Task: estimate the r²SCAN result for monoclinic Co2Ag2CuRh (space group C2/m).
Answer: ΔEf 0.25 eV atom⁻¹

Q: What does RPA@r2SCAN give for NbRuGe (space group P-6m2)?
A: The ΔEf is -0.41 eV atom⁻¹.

Q: What does SCAN give for orthorhombic TiTaMo4 (space group Cmmm) (remark: doubtful: it includes the strain energy of another functional's geometry)?
A: The ΔEf is -0.17 eV atom⁻¹.

Q: What does PBEsol give for rhombohedral IrSn (space group R-3m)?
A: The ΔEf is 0.06 eV atom⁻¹.

Task: estimate the HSE06 result for NiW (space group Pm-3m) (remark: doubtful: it includes the strain energy of another functional's geometry).
Answer: ΔEf 0.47 eV atom⁻¹

Q: What does PBEsol+D3(BJ) give for K2H2Te (space group C2/c)?
A: The ΔEf is -0.63 eV atom⁻¹.

Task: estimate the r²SCAN result for orthorhombic MoIr2Co (space group Ama2).
Answer: ΔEf -0.23 eV atom⁻¹

Task: estimate the optB88-vdW result for rhombohedral HfSTe (space group R-3m) (remark: doubtful: it includes the strain energy of another functional's geometry).
Answer: ΔEf -1.33 eV atom⁻¹

Q: What does r²SCAN give for monoclinic AgAu3In (space group C2/c)?
A: The ΔEf is -0.13 eV atom⁻¹.

Task: estimate the rVV10 result for C4H8N2Te4 (space group C2/m).
Answer: ΔEf 0.15 eV atom⁻¹

Q: What does PBEsol give for rhombohedral Mn3NiS6 (space group R-3)?
A: The ΔEf is -0.62 eV atom⁻¹.

Q: What does optB88-vdW give for rhombohedral TiReS3Se (space group R3m) (remark: doubtful: it includes the strain energy of another functional's geometry)?
A: The ΔEf is -0.85 eV atom⁻¹.

Task: estimate the r²SCAN result for monoclinic Al8N2AsP3Sb2 (space group C2).
Answer: ΔEf -0.66 eV atom⁻¹

Task: estimate the MACE-MPA-0 (machine-learned potential) result for triclinic Li7Nb12S24 (space group P-1).
Answer: ΔEf -1.23 eV atom⁻¹

Task: estimate the LDA result for orthorhombic LiTlO (space group Pmmn) (remark: doubtful: it includes the strain energy of another functional's geometry).
Answer: ΔEf -1.39 eV atom⁻¹

Task: estimate the r²SCAN result for orthorhombic TiCo2CuAlGa (space group Pmm2) (Pmm2 order with 0% unlike pairs).
Answer: ΔEf -0.31 eV atom⁻¹

Q: What does HSE06 give for triclinic ordered AgGaS1.5Te0.25Se0.25 (space group P1) (remark: doubtful: it includes the strain energy of another functional's geometry)?
A: The ΔEf is -0.58 eV atom⁻¹.

Task: estimate the r²SCAN result for chalcopyrite cadmium tin arsenide.
Answer: ΔEf -0.21 eV atom⁻¹
Experiment gives it a formation enthalpy of -60.7 kJ/mol.

Q: What does LDA give for Cd2SeTe (space group P3m1)?
A: The ΔEf is -0.43 eV atom⁻¹.

Task: estimate the SCAN result for TaCl3Br (space group C2/m) (remark: doubtful: it includes the strain energy of another functional's geometry).
Answer: ΔEf -1.43 eV atom⁻¹

Task: estimate the PBEsol result for monoclinic Mg2Cu3ZnS6 (space group P2/m).
Answer: ΔEf -0.63 eV atom⁻¹

Q: What does HSE06 give for orthorhombic Mg2PtPd3 (space group Cmmm)?
A: The ΔEf is -0.72 eV atom⁻¹.

Task: estimate the MACE-MPA-0 (machine-learned potential) result for monoclinic Sn3Pb5O8 (space group Cm).
Answer: ΔEf -1.31 eV atom⁻¹

Task: estimate the MACE-MPA-0 (machine-learned potential) result for orthorhombic Y3NbO7 (space group Pnma).
Answer: ΔEf -3.44 eV atom⁻¹